Computed values

Q: What does HSE06 give for the (010) surface of Hg3ZnS4 (space group Cm) (10.1 Å film)?
A: The calculated direct gap Eg,dir is 1.709 eV.

Q: What does PBEsol give for Mn2RaO3 (space group C2/m)?
A: The calculated largest spacing between adjacent energy levels near the Fermi level is 0.652 eV and the calculated electronic gap between occupied and empty levels is 0.652 eV.

Q: What does r²SCAN give for ScZr4Co5 (space group P4/mmm)?
A: The total magnetic moment per atom is 0.41 μB per atom.

Task: estimate the HSE06 result for ordered CdTe0.5Se0.5 (space group Pmc2_1).
Answer: mean atomic volume 32.1 A^3/atom

Q: What does TM give for Bi2TiZr6 (space group P-62m) (remark: doubtful: it includes the strain energy of another functional's geometry)?
A: The heat of formation is -0.29 eV atom⁻¹.

Q: What does HSE06 give for a Cu2GeSeTe2(100) slab (space group Imm2) (6.4 Å thick) (remark: doubtful)?
A: The calculated Eg is 0.21 eV.

Task: estimate the r²SCAN result for a TiK2F5(100) slab (space group Immm) (6.0 Å thick).
Answer: average nearest-neighbour interatomic distance 2.104 Å, film thickness (nucleus to nucleus) 4.112 Å and shortest interatomic distance 1.901 Å

Task: estimate the r²SCAN result for NbTaZr (space group Cm).
Answer: DOS within ~0.4 eV of EF 1.284 states/eV per atom

Task: estimate the r2SCAN+rVV10 result for a substitutional vanadium impurity at the molybdenum site in Mo2CaO4 (space group Imma) (1/8 substitution).
Answer: energy of substitution -2.05 eV

Q: What does PBEsol+DMFT give for Pt2VSe6 (space group P-31m)?
A: The largest long-lived d-shell local moment in the paramagnetic state is 1.665 μB and the highest instantaneous on-site magnetic moment of the d electrons is 2.254 μB.

Q: What does PBEsol give for a substitutional cadmium impurity at the gallium site (site 4 of 6) in a sheet of Ga3SeS2 (1/18 substitution)?
A: The E_vac − E_CBM is 5.60 eV.

Q: What does r2SCAN+SOC give for Na substituting for Hg in Cu2HgSnTe4 (space group I-42m) (1 in 4)?
A: The energy of substitution is -0.94 eV.

Task: estimate the MACE-MPA-0 (machine-learned potential) result for a GaLa5Se4(100) slab (space group I4/m) (9.6 Å thick).
Answer: specific surface energy 0.78 J/m^2

Task: estimate the LDA result for a Mo4V3(100) slab (space group I4/mmm) (4.6 Å thick) (remark: doubtful: it includes the strain energy of another functional's geometry).
Answer: specific surface energy 3.67 J/m^2

Task: estimate the HSE06 result for the (100) surface of Cs4Cl3Br (space group I4/mmm) (7.0 Å film).
Answer: IP 6.33 eV

Q: What does PBEsol+DMFT give for fcc Co?
A: The largest long-lived d-shell local moment in the paramagnetic state is 0.618 μB, the highest instantaneous on-site magnetic moment of the d electrons is 1.577 μB and the quasiparticle mass renormalization is 1.982.

Task: estimate the r²SCAN result for a (0001)-cut slab of Ni3Rh2 (slab thickness ca. 10 Å, Miller indices {111} in the underlying cubic lattice, Pt substitution at the outermost Ni positions).
Answer: electron work function 5.67 eV

Q: What does WC give for a substitutional nickel impurity at the rhodium site (11-fold site) in Rh6SrSb3As (space group P-6m2) (1/18 substitution) (remark: doubtful: it includes the strain energy of another functional's geometry)?
A: The energy of substitution is 0.68 eV.

Q: What does LDA give for ZnAg5CuO8 (space group Immm) (remark: doubtful: it includes the strain energy of another functional's geometry)?
A: The mixing energy relative to Cu6ZnO8 and Ag6ZnO8 in the Fm-3m structure is 2.040 meV per atom.

Q: What does PBEsol give for an ordered In0.5Al1.5NAs(11-20) slab (space group P3m1) (3.6 Å thick)?
A: The IP is 5.57 eV.

Q: What does HSE12 give for a substitutional germanium impurity at the silicon site in Ra2Si (space group Fm-3m) (1/8 substitution)?
A: The calculated largest spacing between adjacent energy levels near the Fermi level is 0.312 eV and the calculated electronic gap between occupied and empty levels is 0.312 eV.

Task: estimate the PBEsol result for Cd2ZnLi3Rb3S6 (space group F222).
Answer: electron effective mass m* 0.24 m_e

Task: estimate the HSE06 result for P substituting for Se (site 1 of 5) in Cd8Se5Te3 (space group Pm) (1 in 10).
Answer: energy of substitution 2.49 eV

Q: What does PBEsol give for a substitutional selenium impurity at the iodine site in AgBa2O6I (space group R-3) (1/4 substitution)?
A: The energy of substitution is 0.23 eV.